PBE gives NaHSn$_2$O$_5$ in Cm a mean distance between the Sn site and its first-shell neighbors of 2.107 Å.
PBE gives Ge$_2$Sn$_5$C in Pm a mean distance between the Sn site and its first-shell neighbors of 2.708 Å.
rev-vdW-DF2 gives Sn8S3Se3Te2 in Pm a mean distance between the Sn site and its first-shell neighbors of 2.795 Å.
PBE predicts that Sn3C2Ge in Pm (remark: doubtful: the result may have an error that comes from the set-up or the analysis) has a mean distance between the Sn site and its first-shell neighbors of 2.298 Å.
PBEsol gives Sn3CGe2 in Cm (remark: doubtful: the result may have an error that comes from the set-up or the analysis) a mean distance between the Sn site and its first-shell neighbors of 2.385 Å.
PBE gives SnO in C2/m a mean distance between the Sn site and its first-shell neighbors of 2.532 Å.
PBE gives SnGeO$_3$ in Cm a mean distance between the Sn site and its first-shell neighbors of 2.481 Å.